Calculated properties

Within DD-PBE0 on HSE06 geometries, a defect pair of an aluminum substitutional on tin and a fluorine substitutional on oxygen in cassiterite (SnO₂) (charge +1, spin 1/2, about Cs symmetry, nucleus: Sn with 6 O at 2.06 to 2.07 Å, 4.62 Å from the atom with the most spin) (remark: the isotropic part lacks core polarization) is found to have an a_iso(¹¹⁹Sn) of 14.3 MHz and an A_dip(¹¹⁹Sn) (A∥ = A_iso + 2A_dip) of 0.36 MHz.

Within r²SCAN+rVV10, the etch step (*O)3SiF + HF(g) + H2O(g) → (*O)2SiF2 + *OH + H2O(g) (HF breaking the Si-O back bond, with H2O as the proton's relay; once the site has reacted with 1 HF) on bare α-quartz SiO₂(0001) closed by siloxane bridges (in-plane cell area of 1.44 nm²) (remark: not checked against measurements; a better way to the gas may need less) is found to have an energy required to desorb the volatile reaction product of 0.54 eV.

An O atom (bonded to 1 Ga and 3 Zn; 3.05 Å from the defect) at interstitial H (charge +1; as a hydroxyl; nearest metals Ga at 2.3 Å, Zn at 2.6 Å, Zn at 2.6 Å, Ga at 3.0 Å and Zn at 3.3 Å) in a-Ga-Zn-O (cation ratio Ga:Zn = 2:1) was studied in HSE06 on r²SCAN geometries (remark: such values missed their lab check; a learned potential made the glass), where its NQCC C_Q for ¹⁷O equals -1.27 MHz.

V_O near the interface of m-ZrO₂ (001) over amorphous SiO₂ (0.2 Å into the monoclinic ZrO2 from interface 1, total charge 0, reaction: the O vacancy + H2 → 2 H on its cations) was studied in RPBE (remark: one path at one site in one model; not checked against measurements), where its energy change from the isolated neutral site and gaseous H₂ to the initial state equals 0.10 eV, its energy of the transition state with respect to the neutral site plus free H₂ equals 1.03 eV and its FS energy referenced to the separated reactants, neutral site and gas-phase H₂ equals -0.35 eV.

Within RPBE, an unsaturated bond on a Ge atom bonded to three other Ge atoms, close to the interface of GeO₂ on Ge(001), model 2 (2.3 Å into the Ge from interface 1, total charge 0, reaction: Ge• + H2 → Ge-H + H) (remark: one path at one site in one model; not checked against measurements) is found to have a reaction energy from isolated reactants to isolated products of 1.69 eV.

Within r²SCAN on r²SCAN+rVV10 geometries, a surface Hf atom (bonded to 6 O, and to O of the adsorbate; 0.9 Å below the adsorbate-free surface's top heavy atom; one of 2 alike) beside intact adsorbed CoCp(CO)2 on bare monoclinic HfO2(-111) (coverage 0.76 per nm²) is found to have a ground-state Bader charge of Hf of 2.65 e.

lattice diffusion of Cl in fcc Ir was studied in RPBE (remark: the same calculation in r2SCAN missed its lab check), where its relative energy of substitutional Cl, referenced to the most stable Cl state there equals 0.10 eV and its energy of the Cl–vacancy complex on Ir sites above the most stable Cl configuration there equals 0.00 eV.

One HCl molecule in GeSe₂ (amorphous) (at the bottleneck of one simulation cell, centered 2.49 Å from the nearest atom of the unperturbed glass, shortest guest–host contact H···Se 2.13 Å) was studied in rev-vdW-DF2 on r²SCAN+rVV10 geometries (remark: not checked against measurements; a learned potential made the glass; one of the path's saddles is unconfirmed, so the barrier may be too low), where its permeation activation energy EP (maximum along the most favorable pathway through the glass, measured from the free gas) equals 0.50 eV and its diffusion energy barrier ΔE_diff (top of the easiest pathway through the glass, with the lowest-energy site as zero) equals 0.98 eV.

A C atom (bonded to 2 H, N and C; one of 4 alike) of intact adsorbed Hf(NEtMe)4 on bare (001) surface of C54-TiSi₂ (adsorbate coverage of 0.64 per nm²) was studied in RPBE ΔSCF on r²SCAN+rVV10 geometries (remark: its lab check passed, but had no case like this; the thin slab distorts; the surface is metastable, as it has a lower form; the hole is probably overscreened in this small cell; a charge-transfer final state, so the main line may lie higher), where its C 1s binding energy (referenced to the Fermi level, calibrated to one measured line) equals 286.60 eV.

A Ga atom (bonded to 4 O; 2.78 Å from the defect) at an O vacancy holding one H (charge -1; as H on metal; the missing O was bonded to 2 In and 1 Zn; nearest metals In at 1.8 Å, In at 1.9 Å, Zn at 2.2 Å, Ga at 2.8 Å and Ga at 3.0 Å) in a-InGaZnO₄ was studied in r²SCAN (remark: such values missed their lab check; a learned potential made the glass; the structure isn't a minimum in HSE06; it may ionize in a larger cell; metals trap two of the electrons, and in HSE06 such forms are almost never as stable as charge +1), where its C_Q(⁷¹Ga) equals -8.8 MHz and its ηQ equals 0.73.

the gas-phase ion-pair formation e⁻ + ZrCp(OH)2 → Zr(OH)2⁺ + Cp⁻ + e⁻ was studied in CCSD(T)//ωB97X-D3(BJ) (remark: not checked against measurements), where its thermochemical threshold Eth(0 K) equals 9.06 eV.

An ordered monolayer of the carboxylic acid C7HF5O2 (R-COOH → RCOO* + ½ H2, R = pentafluorophenyl) on pristine Rh(111) (areal density 2.68 nm⁻², 1-molecule supercell) was studied in rev-vdW-DF2, where its mean number of surface anchoring bonds equals 2 per molecule and its average length of the bonds between the molecule's oxygen and surface rhodium equals 2.09 angstrom.

the reaction AlH(CH3)2* → Al(CH3)2* + H* on Al/Sc-terminated Al3Sc(111) precovered with 10.3 Sc per nm² (1.16 nm² cell) was studied in harmonic transition-state theory on rev-vdW-DF2 (remark: this method missed its lab check on clean surfaces' barriers; the program warned about an electronic state; it may split as it lands), where its log10 k_fwd (s⁻¹) at 200 °C equals 12.8, its log10 k_fwd (s⁻¹) at 300 °C equals 13.0 and its log10 k_fwd (s⁻¹) at 400 °C equals 13.1.

Within GGA-PBEsol, Al6 cluster adsorbed on clean RuO₂(110) (remark: the slab's magnetism may be an artefact; the same calculation in r2SCAN+rVV10 missed its lab check; reactions weren't searched for, so a lower one may exist) is found to have a ΔE (surface-bond-breaking vs lowest-energy intact configuration) of -6.53 eV.

Dissolved Mo in Ta₄N₅ in I4/m, #87 (chemical-potential range limited by precipitation of the pure elements or by vacancies forming spontaneously, without other compounds as competing phases) was studied in optB86b-vdW on r²SCAN geometries (remark: not checked against measurements), where its Q_int (equilibrium, Ta-rich, from the most stable site) equals 5.10 eV and its Q_int (equilibrium, N-rich, from the most stable site) equals 7.65 eV.

A C atom (in CH3; bonded to 3 H, and to Ge of the surface; one of 2 alike) of the adsorbed product of the step AlMe2* → AlMe* + Me* (earlier: AlMe3 monomer dissociates at its bond to Me) on pristine p(2×2)-reconstructed Ge(100) with buckled dimers (adsorbate coverage of 0.78 per nm²) was studied in PBEsol ΔSCF on r²SCAN+rVV10 geometries (remark: not checked against measurements; the product may have lower forms), where its C 1s binding energy shift relative to C bonded to 3 H and Al in gas-phase trimethylaluminum equals -0.94 eV.

one H atom on free-standing monolayer h-BN with an O-substituted single B vacancy (its 3 rim atoms replaced by O) was studied in HSE06-D3(BJ) on r²SCAN+rVV10 geometries (remark: barely checked against measurements), where its BE at the most stable site (vs. gas-phase atom, positive if bound) equals 0.03 eV, its adsorption energy referenced to ½ H₂, at the deepest site equals 2.23 eV and its change in adsorption energy from the pristine sheet to the deepest site, negative if more strongly bound equals 0.00 eV.

Within DD-r²SCAN + one-dimensional multiphonon theory with HSE06 coupling, a molybdenum substitutional on silicon in 3C-SiC (spin-polarized, total moment 1 μB at charge state +1 and 2 μB at charge state 0) (remark: other routes probably dominate; such values missed their lab check badly, and real capture can be far faster) is found to have an electron trapping cross-section at 300 K, direct multiphonon mechanism, trap charge +1 before capture of 1e-23 cm².

Within rev-vdW-DF2 on r²SCAN+rVV10 geometries, the reaction C=C + NH3 → C(NH2)-CH of one molecule with one C=C bond in hydrogenated amorphous carbon with 36 atomic percent hydrogen (simulated as C₉₆H₅₄) (typical C=C site, d = 1.32 Å, attacked C bonded to 3 C, opposite C bonded to 3 C at 116° and 126° to the C=C bond) (remark: the same calculation in r2SCAN+rVV10 missed its lab check on reaction energies; the glass is a bond-switching model) is found to have a reaction energy relative to the gas-phase molecule and the pristine glass (negative = exothermic) of 1.34 eV.

An ordered alloy with Sb on 1 of 16 Cu sites in Cu in Fm3̄m, #225 (charge-neutral Cu₁₅Sb supercell (Im-3m) under uniaxial tensile stress along [110]) was studied in r²SCAN, where its dilatation at 1% applied strain in tension equals 0.3 %, its dilatation at 2.5% applied strain in tension equals 0.6 %, its dilatation at 5% applied strain in tension equals 1.0 %, its dilatation at 6.2% applied strain in tension equals 1.2 %, its dilatation at 7.5% applied strain in tension equals 1.2 % and its dilatation at 8.1% applied strain in tension equals 1.2 %.

The etch step (*N)2(*NH)Si(OH) + H2O(g) + H2O(g) → (*N)(*NH)Si(OH)2 + *NH + H2O(g) (H2O breaking the Si-N back bond (to *N), with a second H2O as the proton's relay) on β-Si3N4(0001) with 6.0 OH and 6.0 NH per nm² (1.50 nm² cell) was studied in r²SCAN+rVV10 (remark: the surface is metastable, as it has a lower form), where its Δμ per cell along the outward normal (final minus initial surface, any gaseous product removed) equals 0.29 e Å.

An In atom (bonded to 5 O; 3.42 Å from the defect) at interstitial H (charge -1; as H on metal; nearest metals Zn at 1.7 Å, In at 1.9 Å, In at 2.3 Å, In at 3.1 Å and In at 3.4 Å) in a-In-Zn-O (cation ratio In:Zn = 5:1) was studied in HSE06 on r²SCAN geometries (remark: such values missed their lab check, which had only other elements; a learned potential made the glass; usually not the lowest form at this charge), where its indium-115 quadrupolar coupling C_Q equals 141 MHz.

Within binary-encounter-Bethe (BEB) theory on Hartree-Fock orbitals with an ωB97M-V threshold, gaseous Zr(NMe2)3(SMe) (name: tris(dimethylamido)(methanethiolato)zirconium) (remark: not checked against measurements) is found to have a total ionisation cross section σ_ion for 50 eV electrons of 32.0 Å², a total ionisation cross section σ_ion for 70 eV electrons of 33.9 Å², a total ionisation cross section σ_ion for 100 eV electrons of 33.0 Å², a total ionisation cross section σ_ion for 200 eV electrons of 26.1 Å², a total ionisation cross section σ_ion for 500 eV electrons of 15.2 Å² and a total ionisation cross section σ_ion for 1000 eV electrons of 9.23 Å².

The etch step SF4(g) → F (on 1 Zr) + SF3 (on 1 O and 2 Zr) (SF4 breaking its S-F bond) on clean monoclinic ZrO₂(1̄11) surface (in-plane cell area of 1.33 nm²) was studied in r²SCAN+rVV10 (remark: not checked against measurements; no saddle was found; the barrier from the intact adsorbed state is unknown), where its barrier height above the first point on the reaction path equals 0.00 eV.